Task: estimate the DFT-r2SCAN result for the 2p core orbital of magnesium in magnesium germanium diarsenide (MgGeAs2) (I-42d) (reference: magnesium, in space group 194).
Answer: BE relative to the VBM 49.41 eV, shift in binding energy -0.09 eV, initial-state contribution to the core-level shift -0.84 eV and core-level shift due to final-state effects 0.75 eV

Task: estimate the DFT-r2SCAN result for Cs2TeOF4 (Cmcm).
Answer: highest longitudinal-optic (LO) polar mode frequency 853 cm-1

Task: estimate the r²SCAN+U result for Bi2Fe4O9 (Pbam).
Answer: specific isochoric heat capacity c_v at T = 298 K 0.375 J g⁻¹ K⁻¹

Task: estimate the DFT-r2SCAN result for BaCuTiS3 (Cmcm).
Answer: specific isochoric heat capacity c_v at T = 298 K 0.401 J g⁻¹ K⁻¹

Q: What does HSE06+SOC give for holes in Sc3GaC (Pm-3m)?
A: The thermoelectric power at 300 K and a carrier density of 1e+18 cm⁻³ is -31 μV/K, the thermoelectric power at 300 K and a carrier density of 1e+19 cm⁻³ is -30 μV/K, the thermoelectric power at 300 K and a carrier density of 1e+20 cm⁻³ is -5 μV/K and the thermoelectric power at 300 K and a carrier density of 1e+21 cm⁻³ is 41 μV/K.

Q: What does r²SCAN+rVV10 give for CsLaCdTe3 (Cmcm)?
A: The phonon free energy at 50 K is 14 meV atom⁻¹, the phonon free energy at 100 K is 5 meV atom⁻¹, the phonon free energy at 200 K is -29 meV atom⁻¹, the phonon free energy at 298 K is -75 meV atom⁻¹, the phonon free energy at 600 K is -261 meV atom⁻¹ and the phonon free energy at 1000 K is -568 meV atom⁻¹.

Q: What does HSE06+SOC give for holes in Ca3SbAs (Pmmn)?
A: The thermoelectric power at 900 K and a carrier density of 1e+18 cm⁻³ is 599 μV/K, the thermoelectric power at 900 K and a carrier density of 1e+19 cm⁻³ is 408 μV/K, the thermoelectric power at 900 K and a carrier density of 1e+20 cm⁻³ is 219 μV/K and the thermoelectric power at 900 K and a carrier density of 1e+21 cm⁻³ is 85 μV/K.

Task: estimate the r²SCAN+SOC result for holes in fergusonite LaNbO4 (C2/c).
Answer: (S²σ/τ)_max at T = 300 K 16 ×10¹⁰ W/(m K² s), (S²σ/τ)_max at T = 600 K 27 ×10¹⁰ W/(m K² s) and (S²σ/τ)_max at T = 900 K 32 ×10¹⁰ W/(m K² s)